1. diamond cubic Si, substitutional Te dopant next to a substitutional In dopant, charge 0, spin 1/2, about C3v symmetry, nucleus: In with 3 Si at 2.50 Å and 1 Te at 2.85 Å, part of the defect, 4.35 Å from the atom with the most spin: HSE06 (remark: the cell is far too small for this state; the isotropic part lacks core polarization) principal ¹¹⁵In hyperfine value (smallest in size) 34.2 MHz, principal ¹¹⁵In hyperfine value (middle in size) 34.2 MHz, principal ¹¹⁵In hyperfine value (largest in size) 46.0 MHz
2. InGaZnO4 (P2/m, monoclinic), Re-on-Ga substitution, Ga and Zn ordered in rows, charge +1, spin 3/2, about C1 symmetry, nucleus: In with 6 O at 2.13 to 2.25 Å, 3.7 Å from the atom with the most spin: HSE06 (remark: the isotropic part lacks core polarization) principal ¹¹⁵In hyperfine value (smallest in size) 25.8 MHz, principal ¹¹⁵In hyperfine value (middle in size) 25.9 MHz, principal ¹¹⁵In hyperfine value (largest in size) 30.1 MHz
3. zinc-blende InP (F-43m), N on P's site next to a vacancy of P, charge 0, spin 1/2, about C1 symmetry, nucleus: In with 4 P at 2.56 to 2.57 Å, 4.27 Å from the atom with the most spin: HSE06 (remark: this charge is never the stable one; the isotropic part lacks core polarization) principal ¹¹⁵In hyperfine value (smallest in size) 95.7 MHz, principal ¹¹⁵In hyperfine value (middle in size) 97.6 MHz, principal ¹¹⁵In hyperfine value (largest in size) 112 MHz